First-principles data

Ni2Pt2Zn3 (C2/m) / DFT (r2SCAN) / states at Fermi level with spin-orbit coupling 0.56 per eV per atom / cohesive energy with spin-orbit coupling 3.74 eV/atom
BaPdSn3 (I4mm) / DFT (r2SCAN) / field gradient Vzz (Ba) 2.02 ×10²¹ V/m² / field gradient's asymmetry (Ba) 0.00 / quadrupole coupling size (Ba) 11.5 MHz / highest NQR line (Ba) 5.77 MHz